Relaxed structures from a DFT study of C on Si's site near the interface of nitrided SiO2 on the polar faces of 4H-SiC

They can include metastable forms and reference structures, such as a clean host or a free molecule. Learned potentials proposed many of the starting structures, and made any amorphous part.

A periodic cell (C167H6N26O124Si243, charge -2), relaxed in HSE06:
566
Lattice="10.6704 11.089 0 -11.524 11.089 0 -0.4669 -0.38 26.8402" pbc="T T T"
C 7.549 11.803 0.51
C -3.529 11.782 0.568
C 3.299 7.289 0.719
C 0.212 7.938 0.707
C -9.48 13.155 0.727
C 1.607 13.15 0.737
C 2.857 18.387 0.717
C -0.243 19.056 0.687
C -0.969 2.918 0.807
C -4.764 6.518 0.777
N 8.362 8.725 0.825
C -1.391 14.022 0.826
C -5.192 17.594 0.77
N -0.917 22.072 0.834
C 1.216 5.047 0.897
N -2.718 8.778 0.92
N -5.686 9.562 0.9
N 5.42 9.562 0.877
N -0.544 10.964 0.929
N 4.582 12.464 0.947
C 0.782 16.157 0.893
N -1.847 5.812 1.039
N -8.632 10.248 0.959
N 2.461 10.245 0.973
N -6.511 12.463 0.954
N -4.425 14.691 0.999
N 6.67 14.696 0.992
N -7.325 15.37 1
N 3.767 15.374 1.002
N -2.275 16.9 1.025
Si -6.077 7.854 1.319
Si 5.046 7.869 1.31
Si -1.044 9.28 1.325
Si -3.99 9.998 1.286
Si 7.178 10.012 1.261
Si 9.291 12.124 1.32
Si -1.785 12.218 1.336
Si 1.536 19.646 1.346
Si -1.554 20.452 1.318
Si 0.75 3.311 1.446
Si 2.948 5.513 1.45
Si -3.047 7.062 1.431
Si 2.004 8.547 1.359
Si 4.172 10.745 1.387
Si -6.96 10.754 1.392
Si -9.943 11.412 1.358
Si 1.165 11.408 1.388
Si -4.84 12.989 1.378
Si 6.268 12.98 1.359
Si -7.763 13.678 1.388
Si 3.343 13.673 1.391
Si 0.34 14.429 1.45
Si -3.476 18.163 1.401
Si -2.309 4.104 1.454
Si -0.159 6.236 1.494
Si -2.745 15.227 1.459
Si -5.68 15.866 1.46
Si 5.42 15.859 1.46
Si 2.515 16.61 1.45
Si -0.597 17.369 1.486
C 8.841 10.494 3.004
C 7.306 10.075 3.146
C -6.121 7.776 3.225
C 5.031 7.797 3.221
C -0.965 9.232 3.233
C -3.966 10.023 3.209
C 9.219 12.047 3.188
C -1.833 12.22 3.235
C 1.512 19.606 3.243
C -1.536 20.463 3.2
C 0.721 3.291 3.311
C -2.255 4.033 3.318
C 2.887 5.56 3.316
C -0.119 6.274 3.342
C -3.12 7.039 3.302
C 2.005 8.495 3.252
C -6.959 10.733 3.274
C 4.197 10.724 3.271
C -9.951 11.465 3.255
C 1.17 11.468 3.273
C -4.81 12.941 3.265
C 6.294 12.937 3.252
C -7.811 13.675 3.28
C 3.293 13.68 3.281
C 0.318 14.437 3.314
C -2.692 15.18 3.322
C -5.663 15.918 3.323
C 5.43 15.912 3.322
C 2.448 16.662 3.316
C -0.571 17.428 3.336
C -3.543 18.152 3.283
Si 0.242 1.532 3.897
Si 2.438 3.811 3.924
Si -0.552 4.532 3.935
Si -3.531 5.293 3.935
Si 4.599 6.077 3.919
Si 1.595 6.782 3.923
Si -1.406 7.527 3.921
Si -4.405 8.288 3.877
Si 6.769 8.359 3.873
Si -7.424 9.012 3.878
Si 3.737 9.008 3.878
Si 0.733 9.736 3.889
Si -2.255 10.482 3.862
Si -5.251 11.225 3.896
Si 5.95 11.207 3.889
Si 2.896 11.95 3.906
Si -8.254 11.953 3.906
Si -0.116 12.7 3.9
Si 8.006 13.344 3.901
Si -3.113 13.445 3.906
Si -6.099 14.18 3.913
Si 5.016 14.164 3.912
Si 2.031 14.922 3.927
Si -0.983 15.684 3.934
Si -3.962 16.435 3.935
Si 4.153 17.149 3.921
Si 1.143 17.895 3.919
Si -1.871 18.724 3.919
Si 0.2 20.859 3.884
C 0.291 1.595 5.794
C 2.443 3.83 5.808
C -0.548 4.562 5.814
C -3.536 5.315 5.814
C 4.582 6.066 5.806
C 1.588 6.789 5.811
C -1.409 7.533 5.805
C -4.404 8.279 5.783
C 6.703 8.29 5.786
C -7.395 9.002 5.785
C 3.716 9.003 5.786
C 0.73 9.734 5.785
C -2.26 10.477 5.766
C -5.249 11.224 5.795
C 5.865 11.219 5.795
C -8.24 11.96 5.8
C 2.872 11.958 5.799
C -0.123 12.696 5.789
C -3.11 13.44 5.797
C 7.991 13.423 5.799
C -6.092 14.182 5.801
C 5.012 14.176 5.801
C 2.024 14.922 5.809
C -0.974 15.664 5.813
C -3.965 16.418 5.816
C 4.154 17.149 5.806
C 1.158 17.882 5.809
C -1.841 18.637 5.809
C 0.285 20.827 5.787
C 8.833 10.474 5.93
Si 0.728 3.314 6.409
Si -2.262 4.06 6.407
Si 2.879 5.559 6.415
Si -0.127 6.295 6.412
Si -3.119 7.041 6.42
Si -6.109 7.783 6.419
Si 5.012 7.791 6.419
Si 2.016 8.511 6.425
Si -0.976 9.254 6.414
Si -3.969 9.995 6.41
Si 7.184 10.01 6.422
Si -6.964 10.727 6.415
Si 4.165 10.727 6.413
Si -9.959 11.452 6.402
Si 1.163 11.458 6.399
Si 9.25 12.138 6.409
Si -1.831 12.198 6.396
Si -4.818 12.948 6.42
Si 6.295 12.933 6.419
Si -7.801 13.685 6.413
Si 3.309 13.686 6.413
Si 0.31 14.429 6.41
Si -2.69 15.18 6.408
Si -5.669 15.916 6.424
Si 5.428 15.905 6.423
Si 2.446 16.655 6.417
Si -0.565 17.411 6.41
Si -3.541 18.155 6.423
Si 1.561 19.611 6.423
Si -1.449 20.384 6.426
C -1.401 1.123 8.313
C 0.737 3.336 8.3
C -2.268 4.087 8.286
C -5.248 4.819 8.315
C 2.879 5.561 8.298
C -0.132 6.307 8.291
C -3.116 7.043 8.315
C -6.105 7.777 8.314
C 4.993 7.777 8.318
C -9.092 8.51 8.329
C 2.007 8.51 8.326
C -0.977 9.259 8.309
C -3.97 9.993 8.305
C 7.106 9.988 8.344
C -6.959 10.725 8.316
C 4.141 10.725 8.318
C -9.941 11.452 8.29
C 1.159 11.453 8.282
C -1.833 12.192 8.277
C 6.282 12.948 8.317
C -4.817 12.951 8.311
C -7.791 13.691 8.295
C 3.309 13.691 8.295
C 0.311 14.425 8.295
C -2.696 15.179 8.284
C -5.675 15.911 8.316
C 2.452 16.651 8.299
C -0.559 17.398 8.294
C -3.542 18.136 8.324
C -1.389 20.334 8.348
Si -1.004 2.836 8.878
Si -3.963 3.587 8.934
Si 1.165 5.091 8.886
Si -1.829 5.8 8.928
Si -4.825 6.544 8.94
Si 0.295 8.019 8.948
Si -2.684 8.77 8.935
Si 8.415 8.781 8.945
Si -5.679 9.494 8.943
Si -11.648 10.98 8.939
Si -0.541 10.983 8.93
Si -3.537 11.718 8.93
Si 7.567 11.71 8.938
Si -6.528 12.454 8.936
Si 4.576 12.451 8.937
Si -9.492 13.163 8.886
Si 1.611 13.167 8.883
Si -1.43 13.928 8.861
Si -4.392 14.684 8.932
Si -7.379 15.415 8.945
Si 3.719 15.415 8.944
Si 0.736 16.188 8.886
Si -2.255 16.899 8.931
Si -5.249 17.639 8.944
Si -7.811 7.281 8.953
Si 3.293 7.277 8.953
Si 5.422 9.494 8.959
Si -8.673 10.234 8.953
Si 2.435 10.235 8.95
Si -0.135 19.111 8.964
C -1.01 2.844 10.73
C 1.62 13.155 10.746
C -1.438 13.924 10.712
C -3.958 3.598 10.833
C 1.167 5.109 10.751
C -1.825 5.803 10.834
C -4.821 6.545 10.839
C -2.682 8.78 10.831
C -5.683 9.484 10.846
C -0.535 10.992 10.838
C -3.535 11.723 10.829
C 7.561 11.724 10.844
C -6.531 12.454 10.834
C 4.566 12.454 10.837
C -9.477 13.156 10.751
C -4.385 14.687 10.83
C 0.74 16.196 10.751
C -2.25 16.89 10.838
C -5.249 17.634 10.845
C -3.109 19.867 10.847
C -7.816 7.27 10.865
C 3.28 7.269 10.865
C 0.28 8.018 10.859
C 5.406 9.48 10.864
C -8.674 10.227 10.87
C 2.422 10.228 10.866
C -11.631 10.993 10.853
C -7.376 15.417 10.858
C 3.721 15.417 10.857
C -0.142 19.1 10.877
Si 0.733 3.336 11.143
Si 0.307 14.424 11.136
Si -1.388 1.146 11.435
Si -2.231 4.066 11.437
Si -3.106 7.048 11.429
Si -3.978 10 11.447
Si -1.815 12.234 11.428
Si -4.824 12.963 11.433
Si 6.275 12.961 11.438
Si -2.657 15.154 11.431
Si -3.533 18.139 11.434
Si -5.231 4.821 11.473
Si 2.845 5.541 11.486
Si -0.12 6.276 11.482
Si -6.111 7.751 11.488
Si 4.984 7.751 11.495
Si -9.112 8.493 11.488
Si 1.985 8.495 11.481
Si -0.979 9.281 11.468
Si 7.117 10 11.453
Si -6.959 10.725 11.457
Si 4.138 10.726 11.462
Si -9.936 11.484 11.501
Si 1.164 11.484 11.496
Si -7.82 13.689 11.457
Si 3.279 13.688 11.456
Si -5.658 15.913 11.474
Si 2.418 16.63 11.485
Si -0.546 17.364 11.489
Si -1.405 20.37 11.475
C 0.738 3.33 12.868
C 0.307 14.418 12.861
C -1.37 1.175 13.339
C -3.098 7.061 13.296
C -3.988 10.011 13.335
C 7.107 10.011 13.345
C -1.797 12.261 13.329
C -4.84 12.974 13.305
C 6.255 12.977 13.311
C -3.525 18.147 13.303
C -2.194 4.053 13.358
C -5.192 4.834 13.391
C 2.824 5.502 13.428
C -0.129 6.253 13.44
C -6.129 7.723 13.413
C 4.967 7.72 13.419
C -9.129 8.485 13.377
C 1.966 8.485 13.37
C -0.986 9.314 13.38
C -6.961 10.712 13.351
C 4.133 10.714 13.355
C -7.835 13.702 13.37
C 3.26 13.704 13.368
C -2.62 15.138 13.352
C -5.617 15.921 13.393
C 2.397 16.591 13.427
C -0.556 17.338 13.446
C -1.413 20.403 13.39
C -9.932 11.508 13.495
C 1.163 11.508 13.488
Si 0.358 1.842 13.889
Si -2.691 2.36 13.921
Si 2.212 3.737 13.882
Si -0.373 4.383 13.891
Si -3.433 5.334 13.917
Si -1.419 7.584 13.948
Si -7.414 8.983 13.927
Si 3.683 8.983 13.925
Si -2.295 10.556 13.935
Si 8.801 10.557 13.942
Si -5.27 11.252 13.936
Si 5.826 11.253 13.941
Si -0.069 12.93 13.883
Si -3.117 13.448 13.915
Si 1.783 14.826 13.876
Si -0.801 15.47 13.889
Si -3.857 16.421 13.918
Si -6.546 5.963 14.048
Si -4.398 8.266 13.96
Si 6.699 8.265 13.967
Si -8.19 11.979 14
Si 2.906 11.981 14.001
Si -6.102 14.217 13.983
Si 4.994 14.219 13.983
Si -1.846 18.673 13.953
Si 4.551 5.961 14.052
Si 1.565 6.733 14.077
Si -10.381 9.746 14.065
Si 0.717 9.745 14.058
Si 1.138 17.822 14.08
C 0.735 3.303 15.18
C 0.305 14.388 15.174
H -4.381 8.263 15.441
H 6.713 8.257 15.448
O -3.142 5.464 15.533
O 3.482 8.943 15.549
O -3.559 16.541 15.534
O -2.713 2.197 15.562
O -7.61 8.94 15.552
O -2.548 10.742 15.572
O 8.545 10.744 15.579
O -7.882 12.061 15.625
O 3.209 12.068 15.626
O -3.135 13.281 15.556
O 4.547 5.672 15.694
N -1.59 7.783 15.663
N -5.224 11.503 15.681
N 5.867 11.508 15.685
N -6.148 14.194 15.747
N 4.944 14.201 15.748
O 4.124 16.77 15.692
N -2.013 18.866 15.668
N 0.734 9.432 15.807
N 0.309 20.519 15.813
N 1.628 6.8 15.86
N 1.204 17.887 15.864
Si -3.603 11.847 16.178
Si 7.489 11.85 16.181
H 0.718 3.276 16.268
Si -8.969 8.442 16.281
Si 2.125 8.442 16.278
Si -6.466 12.557 16.282
Si 4.626 12.564 16.284
H 0.289 14.359 16.262
Si -2.107 6.328 16.422
Si -2.53 17.412 16.425
O -0.739 5.452 16.698
Si -0.618 8.781 16.688
Si -6.509 15.582 16.727
Si 4.586 15.591 16.727
O -1.162 16.537 16.705
Si -1.043 19.866 16.692
Si 0.608 6.266 17.175
Si 0.184 17.353 17.178
O -4.975 5.183 17.709
O -2.87 6.772 17.746
O 0.025 7.691 17.717
O -5.398 16.264 17.704
O -3.301 17.862 17.743
O -0.398 18.777 17.723
O -8.521 8.447 17.813
O 2.574 8.444 17.808
O -1.311 9.703 17.822
O -3.611 11.96 17.759
O 7.482 11.961 17.76
O -7.593 15.019 17.839
O 3.496 15.029 17.834
O -1.744 20.785 17.825
O -6.617 12.606 17.899
O 4.472 12.615 17.901
Si -4.217 6.353 18.518
Si -4.642 17.433 18.517
O 1.15 5.668 18.607
O 0.73 16.753 18.607
O -5.128 7.682 18.688
O 5.964 7.666 18.7
Si -7.521 13.672 18.749
Si 3.566 13.683 18.746
O 0.29 0.658 18.815
O -0.151 11.757 18.827
O 2.083 13.083 18.95
O -9.005 13.077 18.954
Si -1.083 10.481 19.213
Si -1.506 21.57 19.21
Si 2.461 8.865 19.345
O -5.073 10.343 19.306
O 6.036 10.33 19.305
Si -3.904 11.471 19.258
Si 7.195 11.469 19.259
Si -8.633 8.86 19.352
O -9.018 10.428 19.393
O 2.067 10.432 19.375
Si -9.801 11.835 19.567
Si 1.291 11.84 19.565
Si -5.562 8.843 19.732
Si 5.535 8.836 19.735
O -2.529 10.832 19.765
O 8.58 10.852 19.766
O -3.657 5.821 19.929
O -4.076 16.885 19.918
Si 0.676 6.387 20.025
O -7.15 8.77 19.972
O 3.943 8.781 19.966
Si 0.256 17.468 20.026
O -0.96 6.213 20.121
O 1.423 7.849 20.077
O -4.105 12.814 20.127
O 6.974 12.813 20.12
O -1.38 17.295 20.121
O 1.001 18.93 20.082
O -6.903 13.866 20.219
O 4.178 13.889 20.216
O -0.378 9.839 20.563
O -0.802 20.924 20.558
Si -2.296 5.51 20.748
Si -2.717 16.595 20.748
O -2.184 3.881 20.83
O -2.595 14.967 20.853
O -4.88 8.469 21.137
O 6.205 8.462 21.145
O -10.117 11.978 21.161
O 0.989 11.976 21.162
Si -3.19 2.701 21.319
Si -3.609 13.79 21.331
O 1.185 5.686 21.396
O 0.765 16.759 21.394
Si -6.395 13.698 21.742
Si 4.692 13.699 21.734
Si -10.891 10.701 21.828
Si 0.209 10.703 21.831
O -4.979 14.476 21.876
O 6.112 14.469 21.875
O 7.62 10.409 22.142
O 5.001 12.159 22.142
O -2.53 6.095 22.224
O -3.465 10.404 22.158
O -6.064 12.168 22.174
O -2.966 17.203 22.211
O -2.46 1.831 22.47
Si -4.475 9.202 22.5
Si 6.617 9.207 22.502
O -2.895 12.919 22.495
O -7.533 14.206 22.747
O -0.576 0.068 22.766
O -9.833 9.941 22.79
O 1.259 9.939 22.796
O -0.996 11.17 22.772
O 3.564 14.206 22.755
Si 1.291 5.786 23.004
Si -2.555 11.42 23.01
Si 8.535 11.422 22.996
Si 0.856 16.864 23.003
O -5.751 9.819 23.26
O 5.339 9.827 23.259
O -3.751 8.137 23.423
O 7.348 8.148 23.427
O 1.839 4.366 23.507
Si -3.359 6.587 23.501
O 2.339 6.919 23.465
Si 4.864 11.339 23.534
O 1.418 15.455 23.52
Si -3.795 17.684 23.492
O 1.886 18.011 23.467
Si -6.224 11.329 23.551
O -4.69 5.691 23.697
O -5.13 16.791 23.678
O -0.539 17.176 23.738
O -0.091 6.118 23.756
O -7.786 11.306 23.863
O 3.304 11.308 23.864
Si 3.183 3.663 24.028
Si 2.761 14.749 24.038
Si -9.057 10.372 24.156
Si 2.039 10.369 24.161
O 8.17 11.111 24.55
O -6.522 7.311 24.646
O -2.909 11.096 24.569
O 4.586 7.322 24.665
O 4.189 4.691 24.76
Si -5.809 5.867 24.84
Si 5.288 5.869 24.836
O -2.445 6.542 24.808
Si -8.113 7.528 24.798
Si 2.994 7.528 24.804
O -5.374 11.951 24.798
O 5.717 11.996 24.753
O 3.772 15.769 24.776
O -2.886 17.606 24.798
O -8.529 9.064 24.912
O 2.559 9.06 24.918
Si -0.963 6.046 25.121
O -10.001 11.243 25.116
O 1.093 11.234 25.131
O -8.875 13.634 25.06
O 2.217 13.631 25.068
Si -1.401 17.129 25.113
O -0.037 2.18 25.218
O -0.473 13.25 25.237
O -2.807 2.375 25.332
O -3.238 13.438 25.369
O -1.112 4.472 25.48
Si -3.914 11.944 25.539
Si 7.172 11.976 25.516
O -1.548 15.548 25.48
Si 1.431 1.666 25.698
Si 1.005 12.748 25.706
Si -1.354 2.909 25.849
Si -1.783 13.995 25.854
O 2.56 6.725 26.146
O -0.291 7.139 26.149
O 2.132 17.816 26.145
O -0.719 18.214 26.127
O -5.008 5.9 26.229
O -5.436 16.954 26.223
H 0.784 4.67 26.648
H 0.354 15.787 26.644
